r2SCAN gives Li8O2Br3Cl [Amm2] a hole conductivity effective mass (directional harmonic mean) of 1.816 m0 and a mixing energy relative to Li$_4$OBr$_2$ and Li$_4$OCl$_2$ in the I4/mmm structure of 3.111 meV per atom. v2-sregTM gives ZrSnSiGeO8 [I-4m2] a hole conductivity effective mass (directional harmonic mean) of 2.494 m0. r2SCAN+D3(BJ) predicts that WMoSSe3 [P21/m] has a hole conductivity effective mass (directional harmonic mean) of 0.862 m0. HSE06 predicts that SrCuO$_6$I [P312] (remark: doubtful) has a hole conductivity effective mass (directional harmonic mean) of 5.808 m0. r2SCAN gives SrLa$_2$S$_2$F$_4$ [I4/mmm] a hole conductivity effective mass (directional harmonic mean) of 0.667 m0. r2SCAN predicts that Rb$_6$TaNbSe$_6$Te$_2$ [Cm] has a hole conductivity effective mass (directional harmonic mean) of 1.286 m0 and a mixing energy relative to Rb$_3$NbSe$_3$Te and Rb$_3$TaSe$_3$Te in the Cmc21 structure of 0.006 meV per atom. OFR2 predicts that Li$_2$Ba$_2$ThS$_5$ [C2/m] has a hole conductivity effective mass (directional harmonic mean) of 0.775 m0. LMBJ predicts that Ca$_2$GeS$_4$ [Fddd] has a hole conductivity effective mass (directional harmonic mean) of 1.084 m0. r2SCAN predicts that KLaZr$_2$O$_6$ [I$\bar{4}$2m] has a hole conductivity effective mass (directional harmonic mean) of 1.354 m0. r2SCAN+D3(BJ)-ATM predicts that NaLiTa2S4 [P-3m1] has a hole conductivity effective mass (directional harmonic mean) of 0.567 m0. rev-vdW-DF2 gives a 2D slab of Ga$_2$TeS [P$\bar{3}$m1] (4L) a hole conductivity effective mass (directional harmonic mean) of 0.182 m0. r2SCAN gives ZnInGaSe$_2$Te$_2$ [C2] a hole conductivity effective mass (directional harmonic mean) of 0.279 m0.